Simulation summary

Formula; Space group; Case; Functional; Remark; γ_surf [J/m²]
orthorhombic zinc silicon nitride (010) surface; No. 33; -; r2SCAN; -; 2.24
Sc2In; P63/mmc; (0001) surface; r2SCAN; -; 1.33
Tb16IrP15; Im-3m; (100) surface; r2SCAN; -; 0.82
Sr7MgAl12O24Se2 (0001) surface; No. 160; -; r2SCAN; may be polar; 1.38
Mg2TeO5 (100) surface; No. 63; -; r²SCAN+rVV10; -; 1.07
La3Pt8Ga3 (123) surface; No. 71; -; r²SCAN+rVV10; -; 1.28
Ni5B2 (111) surface; No. 15; spin-unpolarized; RPBE; -; 1.99
SrBi3 (111) surface; No. 221; -; PBEsol; -; 0.47
GaAlP2 (112) surface; No. 115; -; r2SCAN; -; 0.98
Ga4ZrO8; C2/m; (20-1) surface; r2SCAN; -; 0.80
CdIn4Sb4S (20-1) surface; No. 8; -; r²SCAN+rVV10; -; 0.63
HfRh3B (210) surface; No. 221; -; r2SCAN; -; 2.39